{"formula": "rutile SnO2", "sg": "P42/mnm", "case": "Cl on O's site, charge +1, no free-carrier scattering, 1e20 defects/cm³", "xc": "PBEsol (partly with r2SCAN force constants) + T-matrix and Boltzmann transport", "remark": "the same calculation in r2SCAN missed its lab check on dopants that give free carriers; the defect's scattering is probably a little low", "in-plane (⊥ c) lattice thermal conductivity at room temperature [W/mK]": 27.0, "lattice contribution to the thermal conductivity in the c direction at room temperature [W/mK]": 39.6}